Computed values

Mg2Rb6O5 (1 1 1) [P4_2/mnm]; HSE06, as a correction to r2SCAN (remark: a learned potential puts a cut that couldn't be used 0.06 J/m² lower); ionisation energy by HSE06 at the most stable face 3.23 eV; electron affinity by HSE06 0.40 eV
LaPO4 (0 1 0) [P2_1/c]; HSE06, with the vacuum from r2SCAN; ionisation energy by HSE06 at the most stable face 8.15 eV; electron affinity by HSE06 0.67 eV
Al3MgKN4 (0 1 -1) [P-1]; HSE06, as a correction to r2SCAN; ionisation energy by HSE06 at the most stable face 3.49 eV; electron affinity by HSE06 -1.04 eV
ThPbO3 (0 0 1) [P4/nmm]; HSE06, as a correction to r2SCAN; ionisation energy by HSE06 at the most stable face 5.13 eV; electron affinity by HSE06 1.94 eV
MgAc2SiN4 (2 0 1) [Pnma]; HSE06, as a correction to r2SCAN+rVV10; ionisation energy by HSE06 at the most stable face 3.24 eV; electron affinity by HSE06 1.49 eV
half-Heusler RhScTe (1 1 0); HSE06, as a correction to r2SCAN+rVV10; ionisation energy by HSE06 at the most stable face 3.62 eV; electron affinity by HSE06 2.56 eV
La3Cu3Sb4 [I-43d], (110) surface; HSE06, as a correction to r2SCAN+rVV10 (remark: about 1.0 eV more on a face of like energy); ionisation energy by HSE06 at the most stable face 3.61 eV; electron affinity by HSE06 3.09 eV
Bi4La2O9 (1 0 0) [C2]; HSE06, as a correction to r2SCAN+rVV10 (remark: the crystal distorts in a learned potential); ionisation energy by HSE06 at the most stable face 4.61 eV; electron affinity by HSE06 2.15 eV